Computed values

compound, space group, method, result
O5 Tb2 Ti1, Pnma, DFT (r2SCAN), Δa/a (%) per 1% ΔV/V 0.43; percent change in lattice parameter b per 1% change in volume 0.29; percent c-axis strain at 1% volumetric strain 0.28
Hf, P63/mmc, DFT (r2SCAN), Δa/a (%) per 1% ΔV/V 0.33; percent c-axis strain at 1% volumetric strain 0.35
B6 O18 Sc1 Sr6 Y1, R-3, DFT (r2SCAN), Δa/a (%) per 1% ΔV/V 0.38; percent c-axis strain at 1% volumetric strain 0.23
Cd1 Ga1 Sm1, P-62m, DFT (r2SCAN), Δa/a (%) per 1% ΔV/V 0.34; percent c-axis strain at 1% volumetric strain 0.32
Mo1 Ru3, P-6m2, DFT (r2SCAN), Δa/a (%) per 1% ΔV/V 0.35; percent c-axis strain at 1% volumetric strain 0.30
NiAu2F8, P21/c, r²SCAN+U, Δa/a (%) per 1% ΔV/V 0.14; percent change in lattice parameter b per 1% change in volume 0.54; percent c-axis strain at 1% volumetric strain 0.31
Fe1 P1 Zr1, Pnma, DFT (r2SCAN), Δa/a (%) per 1% ΔV/V 0.28; percent change in lattice parameter b per 1% change in volume 0.26; percent c-axis strain at 1% volumetric strain 0.45
Dy1 Ga1, Cmcm, DFT (r2SCAN), Δa/a (%) per 1% ΔV/V 0.35; percent change in lattice parameter b per 1% change in volume 0.32; percent c-axis strain at 1% volumetric strain 0.33
C1 P1 V3, Cmcm, DFT (r2SCAN), Δa/a (%) per 1% ΔV/V 0.32; percent change in lattice parameter b per 1% change in volume 0.49; percent c-axis strain at 1% volumetric strain 0.19
Fe2TiO5, C2/c, r²SCAN+U, Δa/a (%) per 1% ΔV/V 0.40; percent change in lattice parameter b per 1% change in volume 0.29; percent c-axis strain at 1% volumetric strain 0.37
grattarolaite (Fe3O3(PO4)), -, r²SCAN+U, Δa/a (%) per 1% ΔV/V 0.41; percent c-axis strain at 1% volumetric strain 0.18
Mn2CoSb, Imm2, DFT (r2SCAN), Δa/a (%) per 1% ΔV/V 0.01; percent change in lattice parameter b per 1% change in volume 0.25; percent c-axis strain at 1% volumetric strain 0.75